First-principles data

BiGa(BO3)2 (C2) was studied in HSE06, where its volume per atom equals 14.6 Å³/atom.
Within r²SCAN+rVV10, SnNi2Gd2 (Immm, no. 71) is found to have a bulk elastic modulus of 95 GPa.